{"compound": "orthorhombic CaYZn10", "space_group": "Pmmm, orthorhombic", "system": "neutral V_Zn (site 2 of 5), 24-atom cell", "method": "GGA-PBEsol", "average DOS within approximately ±0.4 eV of the Fermi level [states/eV per atom]": 0.357}
{"compound": "rhombohedral ZnReF6", "space_group": "R-3, rhombohedral", "system": "(11-20) surface plane, 7.8 Å film", "method": "r²SCAN", "mean nearest-neighbor separation [angstrom]": 1.954, "slab thickness d between the centres of the outermost atoms [angstrom]": 7.429, "shortest interatomic distance d_min [angstrom]": 1.892}
{"compound": "hexagonal Ni3Al", "space_group": "P6_3/mmc, hexagonal", "system": "neutral V_Ni, 24-atom cell", "method": "r²SCAN", "remark": "doubtful", "total spin moment m_s of the cell [Bohr magnetons]": 3.995}
{"compound": "monoclinic Mg3Zn2CdSe3Te3", "space_group": "Cm, monoclinic", "method": "PBEsol+D3", "orientationally averaged effective hole mass (harmonic average) [m₀]": 0.261, "mixing energy relative to MgCdSeTe and MgZnSeTe in the R3m structure [meV/atom]": -2.135}
{"compound": "monoclinic ordered Mg0.2Cd0.8Se", "space_group": "Cm, monoclinic", "method": "vdW-DF-cx", "effective mass of electrons [m₀]": 0.10}
{"compound": "1T-NbS2", "space_group": "P-3m1", "method": "LDA", "average DOS within approximately ±0.4 eV of the Fermi level [states/eV per atom]": 0.527}
{"compound": "Fe4Al3", "system": "slab cut parallel to the (001) plane, about 10 Å thick ({100} on the underlying cubic axes), with Si for the outermost Al", "method": "WC", "magnetization M [Bohr magnetons per atom]": 1.21}
{"compound": "tetragonal Ta8Sn", "space_group": "I4/mmm, tetragonal", "system": "(100) surface plane, 19.6 Å film", "method": "GGA-PBEsol", "calculated bandgap [eV]": 0.00}
{"compound": "Rb2Se5", "space_group": "C2/m", "method": "HSE", "calculated bandgap [eV]": 1.73}
{"compound": "monoclinic CoCu2Al", "space_group": "C2/m, monoclinic", "system": "(010) surface plane, 8.1 Å film", "method": "BEEF-vdW", "average DOS within approximately ±0.2 eV of the Fermi level [states/eV per atom]": 0.561, "spin polarization around the Fermi energy [%]": -27.24, "largest on-site spin moment [Bohr magnetons]": 1.570}
{"compound": "orthorhombic SrMgAg", "space_group": "Pnma, orthorhombic", "system": "(100) surface plane, 7.7 Å film", "method": "r2SCAN+D4", "electron work function [eV]": 3.31}
{"compound": "monoclinic Ca3Mn6S2I16", "space_group": "Cm, monoclinic", "system": "middle pair", "method": "r2SCAN+rVV10", "unit-cell parameter a [angstrom]": 15.81, "b [angstrom]": 12.31, "lattice parameter c [angstrom]": 10.01, "shortest S···S pair distance d_min [angstrom]": 5.197}
{"compound": "monoclinic FePt2Au3", "space_group": "Cm, monoclinic", "method": "r²SCAN", "E_f [eV/atom]": -0.02}
{"compound": "rhombohedral BaAu6Si8", "space_group": "R-3, rhombohedral", "system": "Ge_Si (6-fold site), 1 in 16", "method": "rev-vdW-DF2", "average DOS within approximately ±0.4 eV of the Fermi level [states/eV per atom]": 0.360}
{"compound": "tetragonal Y2PtIn", "space_group": "P4/mmm, tetragonal", "system": "(110) surface plane, 12.5 Å film", "method": "HISS", "electron work function [eV]": 3.44}
{"compound": "monoclinic La2ScZrAs4", "space_group": "P2/m, monoclinic", "system": "neutral V_Zr, 32-atom cell", "method": "r2SCAN+SOC", "average DOS within approximately ±0.4 eV of the Fermi level [states/eV per atom]": 0.216}